Computed values

HgZnZr2Sc8 (I4/mmm), uniaxial [110] strain of +2%
functional: DFT-r2SCAN
cell length a: 4.648 Å
unit-cell edge length c: 25.84 Å
theoretical density: 4.808 g/cm³
⟨d$_{NN}$⟩: 3.074 Å
min. Zn–1NN distance: 2.958 Å
longest Zn bond length in the first coordination shell: 3.311 Å

orthorhombic InNa$_{3}$P$_{2}$ (Ibam, no. 72), ε$_{biax}$ = -2% in the (001) plane
functional: DFT-r2SCAN
cell length a: 6.553 Å
b-axis length: 13.49 Å
unit-cell edge length c: 6.550 Å
theoretical density: 2.819 g/cm³
⟨d$_{NN}$⟩: 2.717 Å
min. Na–1NN distance: 2.796 Å

Cd2Zn4S5Se (R3m)
functional: DFT-HSE06
cell length a: 3.969 Å
unit-cell edge length c: 58.78 Å
theoretical density: 4.509 g/cm³
⟨d$_{NN}$⟩: 2.383 Å

hexagonal CSi$_{3}$ (P-6m2, no. 187), ε$_{biax}$ = +2.25% in the (0001) plane
functional: DFT-r2SCAN
cell length a: 3.499 Å
unit-cell edge length c: 11.62 Å
theoretical density: 2.596 g/cm³
⟨d$_{NN}$⟩: 2.047 Å
min. C–1NN distance: 1.922 Å
longest C bond length in the first coordination shell: 2.095 Å

rhombohedral BGa$_{3}$P$_{4}$ (R3m, no. 160)
functional: DFT-PBEsol
cell length a: 3.689 Å
unit-cell edge length c: 36.50 Å
theoretical density: 3.982 g/cm³
⟨d$_{NN}$⟩: 2.203 Å
min. Ga–1NN distance: 2.299 Å
longest Ga bond length in the first coordination shell: 2.349 Å

SnGeSi6 (Cm)
functional: DFT-r2SCAN
cell length a: 13.15 Å
b-axis length: 3.962 Å
unit-cell edge length c: 6.878 Å
theoretical density: 3.385 g/cm³
⟨d$_{NN}$⟩: 2.388 Å
lattice parameter β (conventional cell): 99.95 °

monoclinic Ca$_{2}$HfN$_{4}$Ta (P2/m, no. 10)
functional: DFT-r2SCAN
cell length a: 5.576 Å
b-axis length: 3.217 Å
unit-cell edge length c: 5.854 Å
theoretical density: 8.260 g/cm³
⟨d$_{NN}$⟩: 2.244 Å
lattice parameter β (conventional cell): 108.4 °

NaScOsH6 (F-43m), at 8 GPa
functional: DFT-PBEsol
cell length a: 6.525 Å
theoretical density: 6.318 g/cm³
⟨d$_{NN}$⟩: 1.834 Å
Sc-site bond length averaged over the 12 nearest neighbours: 2.308 Å